Relaxed structures from a DFT study of the reaction N-H* + Cu(dmap)2 → N-Cu(dmap)* + Hdmap (first ligand exchange; dmap = 1-dimethylamino-2-propoxo) on β-Si3N4(0001) with 6.0 NH2 and 6.0 NH per nm²

They can include metastable forms and reference structures, such as a clean host or a free molecule. Learned potentials proposed many of the starting structures, and made any amorphous part.

A slab (C5CuH56N70OSi45, net moment 1 μB), relaxed in r2SCAN+rVV10 with the first 60 atoms held:
178
Lattice="13.1581 0 0 -6.5791 11.3953 0 0 0 27.5" pbc="T T F"
H 10.907 0.976 6
H 6.859 1.361 6
H 1.971 1.461 6
H 4.328 4.775 6
H 0.28 5.159 6
H 8.55 5.26 6
H -2.251 8.573 6
H 6.859 8.958 6
H 1.971 9.058 6
H 4.546 1.866 6.36
H -0.657 2.727 6.36
H 9.269 3.005 6.359
H -2.033 5.664 6.36
H 5.922 6.525 6.36
H 2.689 6.803 6.359
H 4.546 9.463 6.36
H -0.657 10.323 6.36
H -3.89 10.602 6.359
N 8.772 0 7.197
Si 10.487 0.212 7.197
Si 7.731 1.379 7.197
Si 1.52 2.207 7.197
N -0.203 2.392 7.197
N 4.609 2.426 7.197
N 8.752 2.779 7.197
N 2.193 3.798 7.197
Si 3.908 4.011 7.197
Si 1.152 5.177 7.197
Si 8.099 6.006 7.197
N -1.97 6.225 7.197
N 6.376 6.191 7.197
N 2.173 6.577 7.197
N -4.386 7.597 7.197
Si -2.672 7.809 7.197
Si 7.731 8.975 7.197
Si 1.52 9.804 7.197
N -0.203 9.989 7.197
N 4.609 10.023 7.197
N -4.406 10.375 7.197
N 4.386 0 8.649
N 10.985 1.02 8.649
N 1.97 1.372 8.649
N 6.783 1.406 8.649
Si 5.059 1.591 8.649
Si -1.152 2.42 8.649
Si 9.251 3.586 8.649
N -2.193 3.799 8.649
N 4.406 4.818 8.649
N 0.203 5.205 8.649
N 8.549 5.171 8.649
Si -1.52 5.389 8.649
Si 5.427 6.218 8.649
Si 2.672 7.384 8.649
N 4.386 7.597 8.649
N -2.173 8.617 8.649
N 1.97 8.969 8.649
N 6.782 9.003 8.649
Si 5.059 9.188 8.649
Si -1.152 10.017 8.649
Si -3.908 11.183 8.649
N 8.773 0.001 10.126
Si 10.493 0.201 10.1
Si 7.739 1.391 10.1
Si 1.505 2.209 10.101
N -0.221 2.391 10.096
N 4.618 2.415 10.092
N 8.759 2.794 10.096
N 2.191 3.798 10.122
Si 3.912 4 10.106
Si 1.158 5.186 10.101
Si 8.085 6.008 10.101
N -1.961 6.21 10.096
N 6.358 6.189 10.102
N 2.179 6.591 10.098
N -4.385 7.595 10.124
Si -2.665 7.796 10.101
Si 7.74 8.985 10.103
Si 1.506 9.808 10.099
N -0.218 9.986 10.094
N 4.619 10.011 10.096
N -4.399 10.388 10.093
Si 5.076 1.583 11.549
Si 5.089 9.18 11.549
N 10.982 1.006 11.555
N 1.953 1.379 11.552
N 6.796 1.413 11.553
Si -1.164 2.408 11.559
Si 9.243 3.606 11.557
N 4.397 4.799 11.564
N 0.216 5.211 11.555
N 8.534 5.181 11.556
Si -1.504 5.388 11.56
Si 5.408 6.198 11.562
Si 2.669 7.407 11.552
N -2.169 8.597 11.555
N 1.958 8.982 11.554
N 6.804 9.009 11.558
Si -1.168 10.002 11.552
Si -3.912 11.202 11.551
N -2.193 11.393 11.639
N -2.195 3.8 11.659
N 4.387 7.599 11.655
N -0.158 2.404 12.943
N 4.574 2.441 12.931
N 8.741 2.726 12.938
N 6.423 6.212 12.939
N -2.007 6.26 12.944
N 2.164 6.522 12.927
N -0.165 10.016 12.938
N 4.563 10.062 12.919
N -4.406 10.337 12.933
Si 10.468 0.231 13.014
Si 7.715 1.36 13.02
Si 1.542 2.205 13.021
Si 3.9 4.005 13.042
Si 1.145 5.153 13.017
Si 8.116 6.013 13.02
Si -2.686 7.83 13.022
Si 7.733 8.974 13.038
Si 1.528 9.808 13.018
N 2.19 3.798 13.161
N 8.768 7.597 13.17
N 2.191 11.393 13.183
H 4.177 1.808 13.624
H 9.494 2.695 13.623
H -0.495 3.08 13.627
H -2.423 5.627 13.626
H -3.663 10.314 13.629
H -0.506 10.696 13.616
H 2.743 6.723 13.733
H 4.367 9.439 13.695
H 5.95 6.581 13.758
N 10.908 1.112 14.431
N 6.725 1.278 14.432
N 2.112 1.399 14.433
N 0.164 5.096 14.437
N 8.677 5.179 14.427
N -2.271 8.732 14.431
N 4.47 4.632 14.539
H 1.18 8.159 14.536
N 1.873 8.904 14.464
N 6.87 9.152 14.522
H 6.344 10.021 14.51
H 1.821 0.457 14.644
H 11.871 1.354 14.608
H 6.053 2.008 14.616
H 8.363 4.23 14.569
H 5.483 4.629 14.562
H -0.519 5.824 14.588
H -1.31 8.963 14.628
H 6.214 8.428 14.807
H 4.182 5.542 14.889
H 10.379 0.912 15.265
H 7.194 0.966 15.27
H 2.228 1.973 15.254
H 0.655 4.841 15.282
H 8.636 5.72 15.278
H -2.806 8.524 15.261
Cu 3.193 8.675 15.642
O 4.604 7.424 15.661
H 7.165 7.231 16.449
H 6.419 5.619 16.452
H 4.66 11.066 16.921
C 6.456 6.579 16.966
C 5.073 7.215 16.967
H 5.867 9.179 17.177
H 4.392 6.537 17.516
N 3.8 9.243 17.489
H 2.969 11.17 17.461
C 3.934 10.696 17.644
C 5.109 8.567 17.672
H 6.81 6.408 17.986
H 1.836 9.192 18.233
H 2.71 7.653 18.337
C 2.802 8.733 18.442
H 5.349 8.492 18.742
H 4.272 10.953 18.657
H 3.098 8.967 19.473

A slab (C5CuH56N70OSi45, net moment 1 μB), relaxed in r2SCAN+rVV10 with the first 60 atoms held:
178
Lattice="13.1581 0 0 -6.5791 11.3953 0 0 0 27.5" pbc="T T F"
H 10.907 0.976 6
H 6.859 1.361 6
H 1.971 1.461 6
H 4.328 4.775 6
H 0.28 5.159 6
H 8.55 5.26 6
H -2.251 8.573 6
H 6.859 8.958 6
H 1.971 9.058 6
H 4.546 1.866 6.36
H -0.657 2.727 6.36
H 9.269 3.005 6.359
H -2.033 5.664 6.36
H 5.922 6.525 6.36
H 2.689 6.803 6.359
H 4.546 9.463 6.36
H -0.657 10.323 6.36
H -3.89 10.602 6.359
N 8.772 0 7.197
Si 10.487 0.212 7.197
Si 7.731 1.379 7.197
Si 1.52 2.207 7.197
N -0.203 2.392 7.197
N 4.609 2.426 7.197
N 8.752 2.779 7.197
N 2.193 3.798 7.197
Si 3.908 4.011 7.197
Si 1.152 5.177 7.197
Si 8.099 6.006 7.197
N -1.97 6.225 7.197
N 6.376 6.191 7.197
N 2.173 6.577 7.197
N -4.386 7.597 7.197
Si -2.672 7.809 7.197
Si 7.731 8.975 7.197
Si 1.52 9.804 7.197
N -0.203 9.989 7.197
N 4.609 10.023 7.197
N -4.406 10.375 7.197
N 4.386 0 8.649
N 10.985 1.02 8.649
N 1.97 1.372 8.649
N 6.783 1.406 8.649
Si 5.059 1.591 8.649
Si -1.152 2.42 8.649
Si 9.251 3.586 8.649
N -2.193 3.799 8.649
N 4.406 4.818 8.649
N 0.203 5.205 8.649
N 8.549 5.171 8.649
Si -1.52 5.389 8.649
Si 5.427 6.218 8.649
Si 2.672 7.384 8.649
N 4.386 7.597 8.649
N -2.173 8.617 8.649
N 1.97 8.969 8.649
N 6.782 9.003 8.649
Si 5.059 9.188 8.649
Si -1.152 10.017 8.649
Si -3.908 11.183 8.649
Si 10.49 0.198 10.097
Si 7.737 1.393 10.106
Si 1.505 2.208 10.103
N -0.219 2.394 10.095
N 4.62 2.414 10.093
N 8.758 2.793 10.093
N 2.193 3.799 10.131
Si 3.915 3.998 10.101
Si 1.158 5.189 10.103
Si 8.085 6.006 10.102
N -1.962 6.212 10.095
N 6.36 6.19 10.095
N 2.177 6.594 10.095
N -4.386 7.597 10.132
Si -2.664 7.797 10.103
Si 7.739 8.987 10.101
Si 1.504 9.802 10.106
N -0.22 9.986 10.095
N 4.615 10.009 10.092
N -4.399 10.389 10.094
N 2.19 11.393 10.149
N 10.98 1.008 11.537
N 4.384 0 11.645
N 1.948 1.376 11.557
N 6.798 1.418 11.56
Si 5.076 1.586 11.555
Si -1.167 2.408 11.555
Si 9.245 3.6 11.556
N 10.963 3.799 11.648
N 4.408 4.803 11.555
N 0.213 5.216 11.556
N 8.531 5.174 11.557
Si -1.507 5.384 11.557
Si 5.416 6.206 11.556
Si 2.669 7.398 11.556
N 4.386 7.598 11.649
N -2.166 8.599 11.559
N 1.954 8.977 11.567
N 6.794 9.016 11.555
Si 5.074 9.184 11.552
Si -1.165 10.007 11.556
Si -3.914 11.2 11.555
N -0.167 2.396 12.938
N 4.542 2.454 12.923
N 8.753 2.721 12.933
N -2.017 6.25 12.939
N 6.422 6.22 12.938
N 2.186 6.503 12.929
N -0.158 10.033 12.936
N 4.556 10.059 12.925
N -4.402 10.32 12.937
Si 10.513 0.256 13.022
Si 7.697 1.385 13.047
Si 1.526 2.202 13.023
Si 3.885 4.024 13.013
Si 1.136 5.154 13.021
Si 8.117 6.005 13.021
Si -2.679 7.823 13.022
Si 7.726 8.958 13.014
Si 1.529 9.786 13.041
N 2.182 3.792 13.188
N -4.385 7.596 13.188
N 8.769 0.005 13.282
H 4.141 1.819 13.612
H 9.505 2.671 13.623
H -2.428 5.616 13.624
H 2.948 6.447 13.605
H 6.078 6.891 13.624
H 4.145 9.437 13.62
H -3.642 10.271 13.615
H -0.504 10.709 13.617
H -0.548 2.997 13.665
N 2.089 1.372 14.433
N 6.698 1.357 14.425
N 4.334 4.922 14.423
N 0.144 5.107 14.435
N 8.673 5.171 14.429
H 1.81 7.945 14.437
N -2.239 8.727 14.43
N 2.059 8.926 14.439
N 6.717 8.906 14.421
N 10.813 1.095 14.468
H 5.318 5.115 14.55
H 6.056 9.665 14.518
H 1.785 0.418 14.565
H 5.995 2.064 14.558
H 8.364 4.218 14.564
H -0.513 5.864 14.563
H -1.262 8.943 14.569
H 11.775 1.188 14.767
H 6.959 0.837 15.26
H 2.036 1.908 15.287
H 3.911 4.587 15.278
H 0.656 4.918 15.286
H 8.608 5.706 15.284
H -2.67 8.405 15.285
H 7.222 8.742 15.281
H 1.73 9.389 15.287
Cu 9.467 0.252 15.46
O 1.338 11.032 16.328
H 4.989 9.749 16.65
H 5.809 11.318 16.561
H 11.227 1.916 17.219
C 5.133 10.703 17.155
N 3.841 11.381 17.286
H 3.018 9.523 17.728
C 1.458 10.977 17.714
C 10.601 1.316 17.878
H 0.623 9 17.876
H 9.635 1.808 17.98
H -0.557 10.306 18.031
H 5.583 10.526 18.142
C 2.885 10.558 18.056
H 7.842 0.574 18.168
C 0.454 9.994 18.297
H 11.072 1.24 18.868
H 3.108 10.617 19.132
H 0.526 9.936 19.386

A slab (C5CuH56N70OSi45, net moment 1 μB), relaxed in r2SCAN+rVV10 with the first 60 atoms held:
178
Lattice="13.1581 0 0 -6.5791 11.3953 0 0 0 27.5" pbc="T T F"
H 10.907 0.976 6
H 6.859 1.361 6
H 1.971 1.461 6
H 4.328 4.775 6
H 0.28 5.159 6
H 8.55 5.26 6
H -2.251 8.573 6
H 6.859 8.958 6
H 1.971 9.058 6
H 4.546 1.866 6.36
H -0.657 2.727 6.36
H 9.268 3.005 6.359
H -2.033 5.664 6.36
H 5.922 6.525 6.36
H 2.69 6.803 6.359
H 4.546 9.463 6.36
H -0.657 10.323 6.36
H -3.89 10.602 6.359
N 8.772 0 7.197
Si 10.487 0.212 7.197
Si 7.731 1.378 7.197
Si 1.52 2.207 7.197
N -0.203 2.392 7.197
N 4.609 2.426 7.197
N 8.752 2.779 7.197
N 2.193 3.798 7.197
Si 3.908 4.011 7.197
Si 1.152 5.177 7.197
Si 8.099 6.006 7.197
N -1.97 6.225 7.197
N 6.376 6.19 7.197
N 2.173 6.577 7.197
N -4.386 7.597 7.197
Si -2.672 7.809 7.197
Si 7.731 8.975 7.197
Si 1.52 9.804 7.197
N -0.203 9.989 7.197
N 4.609 10.023 7.197
N -4.406 10.375 7.197
N 4.386 0 8.649
N 10.985 1.02 8.649
N 1.97 1.372 8.649
N 6.782 1.406 8.649
Si 5.059 1.591 8.649
Si -1.152 2.42 8.649
Si 9.251 3.586 8.649
N -2.193 3.798 8.649
N 4.406 4.818 8.649
N 0.203 5.205 8.649
N 8.549 5.171 8.649
Si -1.52 5.39 8.649
Si 5.427 6.218 8.649
Si 2.672 7.384 8.649
N 4.386 7.597 8.649
N -2.173 8.617 8.649
N 1.97 8.969 8.649
N 6.782 9.003 8.649
Si 5.059 9.188 8.649
Si -1.152 10.017 8.649
Si -3.908 11.183 8.649
N 8.777 0.002 10.127
Si 10.497 0.199 10.102
Si 7.741 1.387 10.091
Si 1.505 2.21 10.109
N -0.223 2.4 10.095
N 4.613 2.413 10.097
N 8.753 2.798 10.102
N 2.192 3.801 10.128
Si 3.911 4.002 10.104
Si 1.156 5.189 10.103
Si 8.084 6.005 10.103
N -1.964 6.213 10.099
N 6.361 6.183 10.097
N 2.186 6.585 10.093
N 8.77 7.594 10.129
Si -2.669 7.799 10.093
Si 7.739 8.986 10.102
Si 1.516 9.802 10.101
N -0.208 9.989 10.078
N 4.627 10.011 10.098
N -4.398 10.39 10.102
N 6.787 1.401 11.538
Si -1.181 2.426 11.549
N -2.185 8.623 11.529
N 2.001 8.976 11.539
N 10.982 1.012 11.553
N 1.953 1.387 11.568
Si 5.068 1.582 11.551
Si 9.223 3.6 11.575
N 4.422 4.79 11.563
N 0.21 5.219 11.558
N 8.529 5.182 11.568
Si -1.508 5.403 11.572
Si 5.425 6.198 11.564
Si 2.678 7.395 11.552
N 6.803 9.004 11.559
Si 5.083 9.177 11.558
Si -1.125 9.997 11.551
Si -3.914 11.207 11.563
N 10.941 3.815 11.672
N 4.398 7.587 11.655
N -2.187 11.39 11.664
N -0.19 2.439 12.925
N 2.172 6.519 12.932
N -0.131 9.979 12.898
N 4.594 10.049 12.946
N -4.412 10.329 12.941
Si 10.495 0.221 13.016
Si 7.727 1.294 12.974
Si 1.494 2.212 13.045
N 4.574 2.442 12.953
N 8.701 2.707 12.962
Si 3.894 4.017 13.024
Si 1.149 5.151 13.019
Si 8.128 6.025 13.028
N 6.433 6.22 12.951
N -1.992 6.305 12.959
Si -2.681 7.875 12.992
Si 7.721 8.973 13.029
Si 1.523 9.78 13.008
N 2.197 3.787 13.158
N -4.373 7.619 13.197
N 2.215 11.368 13.174
H 9.473 2.64 13.627
H -0.528 3.107 13.615
H -2.429 5.678 13.637
H 2.92 6.483 13.623
H 6.079 6.888 13.634
H 4.147 9.419 13.614
H 4.259 1.813 13.688
H -3.914 10.592 13.786
Cu -1.191 10.759 14.249
N 6.668 1.118 14.392
N 10.908 1.134 14.427
N 4.329 4.909 14.438
N 0.166 5.06 14.431
N 8.712 5.196 14.43
N -2.09 8.808 14.395
N 6.743 8.9 14.448
N 2.116 8.964 14.422
N 1.708 1.409 14.544
H 1.143 0.567 14.583
H 11.876 1.387 14.566
H 6.037 1.896 14.557
H 8.402 4.246 14.572
H 5.307 5.111 14.586
H -0.511 5.777 14.635
H 1.811 8.015 14.582
H 6.054 9.623 14.594
H -1.236 8.376 14.737
H 2.636 1.142 14.879
H 7.226 0.964 15.227
H -2.745 8.897 15.18
H 10.492 0.789 15.281
H 3.879 4.589 15.284
H 0.6 4.671 15.255
H 8.666 5.736 15.283
H 7.251 8.678 15.292
H 2.089 9.513 15.269
O 4.129 0.187 15.358
C 4.306 0.265 16.74
H 4.929 2.333 16.709
H 3.193 2.104 16.955
H -1.267 11.306 17.035
C 4.182 1.715 17.212
H -1.179 9.194 17.196
N -3.271 9.381 17.154
H -4.301 11.183 17.157
H 7.812 9.193 17.334
H -2.076 7.69 17.431
H 8.712 7.662 17.391
C -3.319 10.81 17.466
C -4.439 8.71 17.7
C -2.061 8.756 17.665
H 4.328 1.809 18.292
H -3.23 10.964 18.56
H -4.464 8.74 18.804
H -1.963 8.869 18.759

A slab (C5CuH56N70OSi45, net moment 1 μB), relaxed in r2SCAN+rVV10 with the first 60 atoms held:
178
Lattice="13.1581 0 0 -6.5791 11.3953 0 0 0 27.5" pbc="T T F"
H 10.907 0.976 6
H 6.859 1.361 6
H 1.971 1.461 6
H 4.328 4.775 6
H 0.28 5.159 6
H 8.55 5.26 6
H -2.251 8.573 6
H 6.859 8.958 6
H 1.971 9.058 6
H 4.546 1.866 6.36
H -0.657 2.727 6.36
H 9.269 3.005 6.359
H -2.033 5.664 6.36
H 5.922 6.525 6.36
H 2.689 6.803 6.359
H 4.546 9.463 6.36
H -0.657 10.323 6.36
H -3.89 10.602 6.359
N 8.772 0 7.197
Si 10.487 0.212 7.197
Si 7.731 1.379 7.197
Si 1.52 2.207 7.197
N -0.203 2.392 7.197
N 4.609 2.426 7.197
N 8.752 2.779 7.197
N 2.193 3.798 7.197
Si 3.908 4.011 7.197
Si 1.152 5.177 7.197
Si 8.099 6.006 7.197
N -1.97 6.225 7.197
N 6.376 6.191 7.197
N 2.173 6.577 7.197
N -4.386 7.597 7.197
Si -2.672 7.809 7.197
Si 7.731 8.975 7.197
Si 1.52 9.804 7.197
N -0.203 9.989 7.197
N 4.609 10.023 7.197
N -4.406 10.375 7.197
N 4.386 0 8.649
N 10.985 1.02 8.649
N 1.97 1.372 8.649
N 6.783 1.406 8.649
Si 5.059 1.591 8.649
Si -1.152 2.42 8.649
Si 9.251 3.586 8.649
N -2.193 3.799 8.649
N 4.406 4.818 8.649
N 0.203 5.205 8.649
N 8.549 5.171 8.649
Si -1.52 5.389 8.649
Si 5.427 6.218 8.649
Si 2.672 7.384 8.649
N 4.386 7.597 8.649
N -2.173 8.617 8.649
N 1.97 8.969 8.649
N 6.782 9.003 8.649
Si 5.059 9.188 8.649
Si -1.152 10.017 8.649
Si -3.908 11.183 8.649
N 8.771 -0.001 10.125
Si 10.491 0.201 10.1
Si 7.739 1.389 10.1
Si 1.506 2.209 10.101
N -0.218 2.393 10.094
N 4.617 2.413 10.096
N 8.76 2.791 10.095
N 2.194 3.799 10.132
Si 3.915 3.998 10.102
Si 1.161 5.191 10.101
Si 8.085 6.005 10.101
N -1.961 6.212 10.095
N 6.36 6.188 10.095
N 2.183 6.592 10.096
N 8.772 7.594 10.128
Si -2.666 7.797 10.1
Si 7.739 8.984 10.103
Si 1.506 9.803 10.105
N -0.219 9.989 10.093
N 4.618 10.01 10.099
N -4.4 10.389 10.095
N 10.983 1.01 11.548
N 4.383 0.001 11.648
N 1.949 1.377 11.557
N 6.796 1.42 11.554
Si 5.076 1.586 11.557
Si -1.164 2.409 11.552
Si 9.249 3.599 11.556
N 4.412 4.799 11.557
N 0.219 5.219 11.556
N 8.533 5.171 11.555
Si -1.502 5.388 11.555
Si 5.417 6.205 11.556
Si 2.667 7.407 11.558
N -2.174 8.601 11.552
N 1.951 8.976 11.56
N 6.8 9.006 11.559
Si 5.081 9.183 11.558
Si -1.167 10.005 11.551
Si -3.915 11.198 11.557
N -2.192 3.801 11.651
N 4.389 7.597 11.654
N -0.159 2.436 12.937
N 4.566 2.452 12.941
N 8.756 2.717 12.939
N 6.424 6.209 12.939
N -2.011 6.254 12.938
N 2.184 6.517 12.937
N -0.166 10.006 12.929
N 4.587 10.066 12.933
N -4.414 10.327 12.941
Si 10.477 0.234 13.018
Si 7.726 1.351 13.015
Si 1.536 2.209 13.019
Si 3.899 4.023 13.019
Si 1.15 5.161 13.016
Si 8.12 6.008 13.013
Si -2.679 7.826 13.017
Si 7.723 8.96 13.029
Si 1.524 9.801 13.04
N 2.195 3.796 13.188
N -4.382 7.594 13.176
N 2.196 11.388 13.164
H 4.158 1.817 13.627
H 9.485 2.708 13.649
H -0.484 3.136 13.604
H -2.424 5.621 13.622
H 2.939 6.471 13.62
H 6.09 6.899 13.612
H -3.665 10.296 13.631
H -0.524 10.644 13.637
H 4.439 9.478 13.746
N 6.731 1.283 14.424
N 2.085 1.374 14.433
H 11.924 1.363 14.423
N 4.342 4.926 14.431
N 0.147 5.096 14.427
N 8.677 5.173 14.427
N -2.239 8.722 14.431
N 10.96 1.039 14.47
H 5.326 5.125 14.549
H 1.658 8.007 14.501
N 6.769 8.84 14.456
N 1.859 9 14.524
H 1.748 0.43 14.564
H 6.083 2.036 14.601
H 8.337 4.233 14.571
H -0.514 5.85 14.553
H -1.257 8.899 14.59
H 6.096 9.516 14.79
H 2.776 9.152 14.939
H 7.243 8.408 15.236
H 7.216 0.982 15.255
H 1.989 1.916 15.281
H 3.931 4.573 15.285
H 0.655 4.905 15.28
H 8.623 5.72 15.275
H -2.701 8.414 15.275
Cu 10.445 0.158 15.949
O 4.333 9.73 16.052
H 4.996 7.296 16.823
H 1.465 10.243 16.75
H 2.92 8.607 17.052
H 7.624 0.498 17.25
C 3.901 9.094 17.216
C 1.575 10.987 17.541
C 4.891 8.018 17.634
N 3.001 11.317 17.742
H 5.871 8.465 17.825
H 9.185 1.933 18.191
C 3.735 10.153 18.3
H 4.559 7.488 18.532
H 1.136 10.613 18.474
C 9.702 1.082 18.633
H 4.728 10.509 18.591
H 10.754 1.335 18.758
H 3.215 9.776 19.193
H 9.264 0.869 19.617

A molecule (C5H13NO), relaxed in r2SCAN+rVV10:
20
C5H13NO
H 0.554 0.632 -3.276
O 0.033 0.091 -2.678
C 0.436 0.405 -1.341
C 0.306 1.887 -1.05
C -0.473 -0.443 -0.462
N -0.254 -0.257 0.963
C 1.028 -0.789 1.391
C -1.328 -0.871 1.721
H 1.481 0.094 -1.202
H 0.952 2.471 -1.711
H 0.584 2.098 -0.018
H -0.727 2.207 -1.202
H -1.503 -0.154 -0.691
H -0.359 -1.502 -0.761
H 1.138 -0.65 2.467
H 1.129 -1.868 1.171
H 1.847 -0.264 0.9
H -1.175 -0.691 2.786
H -2.283 -0.433 1.43
H -1.387 -1.964 1.564
